Simulation summary

| Crystal | System | Theory | Cr–O_alcohol distance to the ligand [angstrom] | d_min(Cr=O) [angstrom] | r_max(Cr=O) [angstrom] | Cr–OH bond length [angstrom] |
|---|---|---|---|---|---|---|
| [CrO2(C6H7O7)(OH)](aq) | tetrahedral, singlet, ligand bound by 1 alcohol O, protonated at carboxyl O ×3; ligand, in any protonation state: citrate | B3LYP-D4/C-PCM with no outer waters | 1.737 | 1.563 | 1.569 | 1.744 |